Computed values

A (001) slab of YNbO4 (P2/c) (d_slab = 10.5 Å) was studied in GGA-PBE, where its ionization potential equals 6.93 eV. A sheet of InGaSe2 (Cm) (2 layers) was studied in HSE06@PBE (remark: doubtful), where its ionization potential equals 5.88 eV. Experiment gives the (111) surface of CaF2 (Fm-3m) a surface energy of 0.45 J/m² (single crystal, (111) face, low temperature, cleavage). A (111) slab of alpha-CaF2 (d_slab = 6.2 Å) was studied in r2SCAN meta-GGA (remark: doubtful: it includes the strain energy of another functional's geometry), where its surface energy equals 0.48 J m⁻². Within r2SCAN meta-GGA, WTiC2 (P-6m2) is found to have a density of states within about 0.4 eV of the Fermi energy of 0.364 states/eV per atom. ordered In0.75Ga0.25N (P3m1) was studied in HSEsol, where its calculated maximum bandgap in the neighbourhood of the Fermi energy equals 0.971 eV and its calculated occupied-unoccupied gap equals 0.971 eV. Within GGA-PBEsol, a (11-20) slab of hexagonal close-packed Y (d_slab = 9.0 Å) is found to have a mean nearest-neighbour distance of 3.414 Å, a film thickness (nucleus to nucleus) of 7.006 Å and a smallest interatomic separation of 3.409 Å. Within GGA-PBEsol, the (010) surface of Ba2GeSi (Amm2) (7.5 Å film) is found to have a density of states within about 0.2 eV of the Fermi energy of 0.876 states/eV per atom. Within HSEsol, cadmium replacing aluminum (site 2 of 3) in Be2Al3GaO8 (Pm) (site fraction 1/9) is found to have a calculated maximum bandgap in the neighbourhood of the Fermi energy of 3.455 eV, a calculated occupied-unoccupied gap of 1.357 eV, a M_tot per cell of 1 μB and a max. atomic spin moment ms of 0.650 μB. Within DFT-LDA, a neutral hydrogen interstitial defect in ScAl2N3 (Immm) (supercell of 30 atoms) is found to have a calculated maximum bandgap in the neighbourhood of the Fermi energy of 1.359 eV and a calculated occupied-unoccupied gap of 0.000 eV. A (001) slab of CrB-type SrSi (d_slab = 12.1 Å) was studied in GGA-PBE (remark: doubtful), where its density of states within about 0.2 eV of the Fermi energy equals 0.241 states/eV per atom. A sheet of BiSbSeTe2 (R3m) (3 layers) was studied in GGA-PBE (remark: doubtful), where its ionization potential equals 4.41 eV. Within GGA-PBE, a (001) slab of IrCoGeSi (P2_1) (d_slab = 14.3 Å) is found to have a work function of 4.84 eV. Within PET-MAD-S 1.6 (machine-learned potential), InW (Pm-3m) is found to have an average volume per atom of 18.0 Å³ per atom. In the lab, Co (Fm-3m) shows a mean surface energy of 2.282 J/m² (high temperature, near melting point). Within DFT-LDA, a (111) slab of face-centered cubic Co (d_slab = 4.1 Å) (remark: doubtful: it includes the strain energy of another functional's geometry) is found to have a surface energy of 2.56 J m⁻². A neutral vacancy on the selenium sublattice (site 3 of 3) in ordered AlSe0.75S0.25 (P3m1) (supercell of 32 atoms) was studied in DFT-LDA, where its calculated maximum bandgap in the neighbourhood of the Fermi energy equals 0.657 eV and its calculated occupied-unoccupied gap equals 0.657 eV. Within HSE03, the (11-20) surface of SnGe4SeTe4 (R3m) (6.3 Å film) is found to have a CBM depth below vacuum of 4.26 eV.